Simulation summary

r2SCAN gives the (10-1) surface of MgZnSi2N4 (P21) an ionisation energy of 4.4 eV.

r2SCAN predicts that the (10-14) surface of YScN2 (R-3m, No. 166) has an ionisation energy of 3.4 eV.

r2SCAN gives the (2 0 1) surface of Li6BeO4 (P4_2/nmc, No. 137) an ionisation energy of 4.2 eV.

r2SCAN predicts that the (3 1 -2) surface of NaSr2Y2AsS4 (C2/m, No. 12) has an ionisation energy of 3.9 eV.

r2SCAN predicts that the (1 0 -4) surface of Hg3V2O6 (P2_1/c, No. 14) has an ionisation energy of 7.1 eV.

r2SCAN+rVV10 predicts that the (102) surface of CaSb2S4 (Pnma) has an ionisation energy of 4.8 eV.

r2SCAN predicts that the (0 1 0) surface of LiCdTiNbO6 (Pc, No. 7) has an ionisation energy of 6.8 eV.

r2SCAN+rVV10 predicts that the (0 0 1) surface of tin sesquiselenide (Sn2Se3) (Pnma, No. 62) has an ionisation energy of 5.2 eV.

r2SCAN+U gives the (0001) surface of FeCrO3 (R-3) an ionisation energy of 4.8 eV.

r2SCAN+rVV10 gives the (112) surface of B2AsP (P-4m2) an ionisation energy of 5.5 eV.

r2SCAN gives the (1 0 0) surface of YSbSe3 (Pnma, No. 62) an ionisation energy of 5.7 eV.

r2SCAN+rVV10 predicts that the (001) surface of GaSn2Br5 (I4/mcm) has an ionisation energy of 6.3 eV.

r2SCAN+rVV10 gives the (0001) surface of Sr5Ta4O15 (P-3m1) an ionisation energy of 5.3 eV.

r2SCAN gives the (1 0 0) surface of aluminum orthoborate (AlBO3) (P2_1/c, No. 14) an ionisation energy of 7.3 eV.

r2SCAN+U gives the (10-10) surface of AlHfMo3O8 (P6_3mc, No. 186) an ionisation energy of 5.3 eV.

r2SCAN+rVV10 gives the (11-20) surface of ordered Cd0.8Zn0.2Te (R3m, No. 160) an ionisation energy of 5.5 eV.

r2SCAN+rVV10 gives the (010) surface of Ga5AsN6 (Cmc21) an ionisation energy of 5.7 eV.

r2SCAN predicts that the (0 0 1) surface of ordered PbZr0.75Ti0.25O3 (P2_1, No. 4) has an ionisation energy of 5.6 eV.

r2SCAN gives the (100) surface of Cs2ZnSn (Cmcm) an ionisation energy of 1.5 eV.

r2SCAN+rVV10 gives the (0001) surface of ilmenite potassium metaantimonate an ionisation energy of 4.2 eV.

r2SCAN+rVV10 gives the (120) surface of Al3SbTe3 (Pmm2) an ionisation energy of 5.2 eV.

r2SCAN gives the (1 1 0) surface of Ag3Sn2Si3P6 (I-43m, No. 217) an ionisation energy of 5.2 eV.

r2SCAN gives the (0 1 0) surface of NaGa3(N3)N3 (Pmn2_1, No. 31) an ionisation energy of 5.3 eV.

r2SCAN+U gives the (001) surface of NiPtO3 (C2/m) an ionisation energy of 4.9 eV.

r2SCAN+rVV10 gives the (0001) surface of ordered SnAs0.25P0.75 (P-3, No. 147) an ionisation energy of 4.7 eV.

r2SCAN+rVV10 gives the (1 1 0) surface of gamma-selenium dioxide an ionisation energy of 7.5 eV.

r2SCAN gives the (1 0 0) surface of gamma-magnesium orthogermanate an ionisation energy of 7.7 eV.

r2SCAN gives the (1 0 0) surface of gallium antimonate (GaSbO4) (I4_1md, No. 109) an ionisation energy of 8.1 eV.

r2SCAN predicts that the (2 0 -1) surface of Be2Si3O8 (C2, No. 5) has an ionisation energy of 8.2 eV.

r2SCAN predicts that the (1 2 1) surface of orthorhombic lanthanum gallate (Pnma, No. 62) has an ionisation energy of 6.4 eV.

r2SCAN gives the (121) surface of NdLuSc2O6 (P21/m) (remark: 4f levels left out) an ionisation energy of 6.3 eV.

r2SCAN+rVV10 gives the (0 1 1) surface of ordered NbI2.5Br0.5 (Pmmn, No. 59) an ionisation energy of 4.9 eV.